We ran DFT-LDA on TiGeC2 (space group P63mc) (remark: without LO-TO splitting) and found that its highest optical phonon frequency at Γ is 767 cm^-1.